Computed values

1. baddeleyite-type hafnium oxide, calcium–copper complex (Ca_Hf–Cuᵢ), charge -1: r2SCAN (remark: such values missed their lab check, which had only other elements) initial-state ΔBE(Hf 4f) vs. defect-free crystal (single atom at r = 3.2 Å from defect center) -0.26 eV, initial-state ΔBE(Hf 4f) vs. defect-free crystal (single atom at r = 3.6 Å from defect center) -0.16 eV, initial-state ΔBE(Hf 4f) vs. defect-free crystal (single atom at r = 4.0 Å from defect center) -0.37 eV
2. wurtzite Al₀.₆₇Sc₀.₃₃N with 4.17% of the anions replaced by As, stress-free, one quasi-random Al32Sc16N46As2 cell, lowest unconstrained path found for polarization reversal in 48 formula units: HSE06 on r2SCAN+rVV10 geometries calculated energy gap (at the transition state) 3.18 eV
3. hafnon (hafnium silicate), phosphorus–phosphorus complex (P_Si–P_Si), in its lowest form at each charge: r2SCAN (remark: not checked against measurements) lowest principal elastic dipole moment at charge 0 (positive sign: defect expands the lattice) 2.5 eV, median of the three elastic dipole tensor eigenvalues for the defect with charge 0 (positive when the crystal tends to expand) 3.1 eV, largest principal value of the elastic dipole tensor in charge state 0 (positive for lattice expansion) 6.9 eV
4. TiAlN₂ (space group I4₁/amd), rhenium-for-titanium substitution, an ordered alloy: r2SCAN (remark: not checked against measurements) defect formation energy of dissolved Re, chemical potentials fixed by bulk Re and bulk Ti 4.26 eV
5. reaction Ni(acac)2(g) + 3 O2(g) → Ni(s) + 10 CO(g) + 7 H2(g), acac: acetylacetonate: rev-vdW-DF2 (remark: this method missed its lab check, putting depositions too far uphill) electronic energy change of the reaction, ΔE 1.82 eV, Δ_rG at 200 °C, p_i = 1 bar for every gas -9.02 eV, Δ_rG at 300 °C, p_i = 1 bar for every gas -10.88 eV, Δ_rG at 400 °C, p_i = 1 bar for every gas -12.74 eV
6. Si₀.₇₅Ge₀.₂₅(110)/SiO₂ interface with Si₀.₇₅Ge₀.₂₅ pseudomorphically strained to Si, Si dangling bond (backed by three Si, a centre of the Pb family) near the interface, 0.7 Å into the Si0.75Ge0.25 from interface 2, total charge 0, reaction: Si-H + H2O → Si-OH + H2: r2SCAN (remark: one path at one site in one model; the bonds that change differ from those named; the reactants have a lower arrangement; the products have a lower arrangement; not checked against measurements) reaction energy 0.26 eV
7. amorphous phase of In-Ga-Zn-O with 1:3:2 cation stoichiometry, O atom (bonded to 2 Ga and 2 Zn; 3.65 Å from the defect) at an O vacancy (charge +2; the missing O was bonded to 2 Ga and 1 Zn; nearest metals Ga at 1.9 Å, Zn at 2.6 Å, Ga at 2.6 Å, Ga at 3.3 Å and Zn at 3.4 Å): HSE06 on r2SCAN geometries (remark: such values missed their lab check; a learned potential made the glass) ¹⁷O NMR quadrupolar coupling parameter C_Q 2.65 MHz
8. bixbyite indium oxide, titanium–oxygen complex (Ti_In–Oᵢ), charge -1, on the In site with 6 O at 2.13 to 2.23 Å, atom: O with 1 Ti at 1.81 Å and 2 In at 2.14 to 2.22 Å, part of the defect: r2SCAN ΔSCF (remark: such values missed their lab check) O 1s core-level shift (CLS) referenced to the ideal bulk crystal -1.15 eV, initial-state contribution to the O 1s core-level shift relative to the perfect crystal -1.10 eV, final-state relaxation contribution to the O 1s BE shift from the perfect-lattice value -0.05 eV
9. zirconium carbide (space group Fm-3m), rhodium-for-zirconium substitution: RPBE on r2SCAN geometries (remark: not checked against measurements) defect formation energy of dissolved Rh, chemical potentials fixed by bulk Rh and bulk Zr 4.32 eV
10. 4H-silicon carbide, magnesium-for-silicon substitution next to a vanadium-for-silicon substitution, 4H polytype, charge +1, spin 1, on the hexagonal site of Si and the quasi-cubic site of Si, about Cs symmetry, nucleus: Si with 4 C at 1.85 to 1.88 Å, 1.85 Å from the atom with the most spin, mean of 2 alike: r2SCAN on HSE06 geometries (remark: the isotropic part lacks core polarization) Fermi-contact hyperfine coupling a for silicon-29 11.7 MHz, axial spin-dipolar term b of the ²⁹Si A-tensor (A∥ = a_iso + 2b) -0.44 MHz
11. cubic Y2O3 (space group Ia-3), Ca on Y's site next to Ca on Y's site, charge -1, spin 1/2, on the Y site with 6 O at a mean 2.28 Å and the Y site with 6 O at a mean 2.28 Å, about C1 symmetry, nucleus: O with 2 Y at 2.29 to 2.32 Å and 2 Ca at 2.49 to 2.63 Å, with the most spin: DD-PBE0 on HSE06 geometries (remark: this charge is never the stable one) isotropic hyperfine parameter a for ¹⁷O -38.8 MHz, anisotropic part b of the ¹⁷O hyperfine interaction (A∥ = a_iso + 2b) -124 MHz, oxygen-17 quadrupole coupling constant (QCC) -15.7 MHz, Voronoi spin population of the atom 0.859 electrons
12. amorphous Ga-Zn oxide (Ga:Zn = 1:2), Ga atom (bonded to 4 O; 3.53 Å from the defect) at interstitial H (charge -1; as H on metal; nearest metals Zn at 1.6 Å, Zn at 1.7 Å, Ga at 2.7 Å, Zn at 3.0 Å and Ga at 3.5 Å): r2SCAN (remark: not checked against measurements; a learned potential made the glass; usually not the lowest form at this charge; includes a lasting rearrangement of the glass; without the cell's charged background, about 0.2 eV higher per unit of positive charge; with the core hole its sign may differ) initial-state gallium 1s core-electron binding energy minus its mean value in the film without defects 0.23 eV, Ga 1s BE shift (initial state only, same atom, defective minus pristine) -0.07 eV
13. reaction AlH3(N(CH3)3)* → AlH2(N(CH3)3)* + H* on Al/Ni-terminated NiAl(110) precovered with 1.2 iPr-amd per nm², 1.64 nm² cell, iPr-amd: N,N'-diisopropylacetamidinate: RPBE//rev-vdW-DF2 activation energy from the adsorbed reactant 0.36 eV, transition-state energy relative to the gas-phase reactant 0.06 eV
14. sapphire (alumina), carbon–magnesium complex (C_Al–Mg_Al), charge +1, spin 1/2, about C1 symmetry, nucleus: Al with 6 O at 1.86 to 1.96 Å, 1.91 Å from the atom with the most spin: r2SCAN on HSE06 geometries (remark: the isotropic part lacks core polarization) ²⁷Al Fermi contact coupling A_iso -15.9 MHz, ²⁷Al dipolar hyperfine coupling b (A_∥ = a_iso + 2b) 0.85 MHz
15. α-quartz SiO2(10-10) with 7.6 vicinal silanols per nm², etch step (*O)3Si(OH) + HF(g) → (*O)2SiF(OH) + *OH (HF breaking the Si-O back bond, with a neighbouring group of the surface as the proton's relay), 1.31 nm² cell: transition-state theory on HSE06-D3(BJ)//r2SCAN+rVV10 (remark: r2SCAN+rVV10 missed its lab check on barriers) log10(r/s⁻¹) for barrier crossing per vacant site from the gas at 1 Torr and 250 °C -13.8, log10(r/s⁻¹) for barrier crossing per vacant site from the gas at 1 Torr and 600 °C -7.5, log10 of the elementary-step rate constant in s⁻¹ from the adsorbed state at T = 25 °C -25.6, log10 of the elementary-step rate constant in s⁻¹ from the adsorbed state at T = 250 °C -9.5, log10 of the elementary-step rate constant in s⁻¹ from the adsorbed state at T = 600 °C -0.9
16. SiH2Cl adsorbed on Ru/Si-terminated CsCl-type RuSi(110) precovered with 3.1 PF3 per nm², 0.97 nm² cell: r2SCAN+rVV10//rev-vdW-DF2 (remark: the same calculation in rev-vdW-DF2 missed its lab check on clean surfaces) ΔE_f (vs. SiH₄(g), HCl(g), H₂(g)) -2.16 eV, change in adsorption energy relative to the clean surface (positive = weaker binding) 0.22 eV
17. Si(100)-(2×1) with 0.5 ML OH and 0.5 ML H, one of each on every dimer, OH on the same side of every dimer in the row, recoil ejection of H from the surface, kick along the outward normal to the H atom, which has 1 H-Si bond to the surface and lies 0.64 Å below the highest atom, 1.18 nm² cell at 0 K: HSE06 on r2SCAN geometries (remark: the same calculation in r2SCAN missed its lab check on differences between elements' cohesive energies) energy cost of removing a neutral hydrogen atom with all atomic positions fixed 3.48 eV
18. α-gallium nitride, cadmium–phosphorus complex (Cd_Ga–P_N), charge 0, spin 1/2, about Cs symmetry, nucleus: N with 4 Ga at 1.94 to 1.96 Å, 3.17 Å from the atom with the most spin, mean of 2 alike: r2SCAN on HSE06 geometries (remark: in a test radical the isotropic part was over 25% off the all-electron value) ¹⁴N isotropic hyperfine coupling constant 7.24 MHz, ¹⁴N dipolar HFCC A_dip (A∥ = A_iso + 2A_dip) 2.69 MHz
19. amorphous In-Ga-Zn oxide (In:Ga:Zn = 4:1:1), In atom (with a share of the trapped electrons; neighbours O at 2.05, 2.18 and 2.24 Å; nearest metal In at 2.69 Å; 2.12 Å from the defect) at an O vacancy holding one H (charge -1; as H on metal; the missing O was bonded to 4 In; nearest metals In at 1.8 Å, In at 2.1 Å, In at 2.5 Å, In at 2.5 Å and Ga at 3.4 Å): HSE06 on r2SCAN geometries (remark: such values missed their lab check, which had only other elements; a learned potential made the glass; it may ionize in a larger cell; metals trap two of the electrons, and in HSE06 such forms are almost never as stable as charge +1) quadrupole coupling constant C_Q of ¹¹⁵In -430 MHz, EFG tensor asymmetry 0.33
20. adsorbate-free Ru(0001), band of the Al-O stretch of O bonded to Al, C and Ru (one mode per cell) at the reacting site after the step AlMe2(OiPr) → AlMe(OiPr)* + Me*, 1.0 nm² cell: PBEsol (remark: the product may have lower forms) avg. bond length (stretching bonds) 1.822 Å
21. cubic BAs (space group F-43m), C on As's site next to Si on B's site, charge 0, C3v symmetry, local vibrational mode: the highest of 9: PBEsol at r2SCAN's lattice harmonic wavenumber for a supercell of 64 lattice sites with single-k-point sampling 744 1/cm
22. IGZO (space group P2/m), tungsten–zinc complex (W_In–Zn_Ga), with its cations ordered, on the In site with 6 O neighbours at a mean 2.19 Å, net spin 0 μB at charge +2 and 1 μB at charge +1: HSE06 + one-dimensional multiphonon theory (remark: such values missed their lab check badly, and real capture can be far faster) σ_n (direct multiphonon, 300 K, q = +2) 2.4e-14 cm², σ_n (direct multiphonon, 150 K, q = +2) 8.4e-15 cm², σ_n (direct multiphonon, 450 K, q = +2) 3.3e-14 cm², electron capture coefficient C_n at 300 K by direct multiphonon capture, initial charge state +2 5.6e-07 cm³/s, activation energy of the electron capture cross-section near 300 K, charge state +2 0.03 eV
23. parallel-plate capacitor of wurtzite-type Al₀.₆₇Sc₀.₃₃N(0001) with both Ir(111) plates grounded, 8 cation planes thick, ordered alloy with zigzag chains of the rarer cation, fcc Ir strained to fit the film, abrupt single-domain model, polarized from bottom to top, with one N moved from the film's outermost layer into the electrode at the bottom interface, one per 55 Å², neutral cell: r2SCAN+rVV10 (remark: not checked against measurements) film-to-electrode N transfer energy ΔE 2.77 eV, electrons transferred from defect to bottom-electrode atoms (Bader) 0.73, Bader electron transfer from the defect to the top electrode atoms 0.01, Bader charge on the moved N atom -0.84 e, penetration depth of the moved N into the electrode, measured from its first metal plane 1.61 Å
24. TiCp2 adsorbed on Si-terminated TiSi(210) (axes b < c < a): optB88-vdW//rev-vdW-DF2 (remark: the same calculation in rev-vdW-DF2 missed its lab check; the surface itself rearranges) formation energy relative to Ti(s), CH₄(g) and H₂(g) 8.95 eV